First-principles data

| crystal | system | functional | energy of mixing from HfTiSe4 and ZrTiSe4 as such sheets [meV/atom] |
|---|---|---|---|
| ordered Hf0.25Zr0.25Ti0.5Se2 | 2D form | PBEsol | 0.117 |